DFT (PBEsol) run on Rb2ThAu2S4 (space group C2/m) finished: mean atomic volume = 25 Å³ per atom